DFT results

compound & space group & case & functional & remark & E_surf [J/m^2] \\
\hline
CaPd4P3 (112) surface & P4/mmm, tetragonal & - & r2SCAN & - & 0.8 \\
Ti3S & Cmcm & (112) surface & r2SCAN & - & 1.9 \\
VMnFe4Si2 (11-20) surface & R-3m, rhombohedral & - & r2SCAN & - & 2.5 \\
wurtzite-derived Mg2PN3 (100) surface & - & - & r2SCAN & - & 1.5 \\
Ba2ZrSnO6 (110) surface & Fm-3m, cubic & - & r2SCAN & - & 1.4 \\
HfGe7Si16S48 (201) surface & C2, monoclinic & - & r2SCAN & perhaps lowered by a distortion & 0.4 \\
PtZnBi (100) surface & F-43m, cubic & - & r2SCAN & - & 0.8 \\
Cs4SrSn3Se9 (02-21) surface & R3, rhombohedral & - & r2SCAN+rVV10 & - & 0.4 \\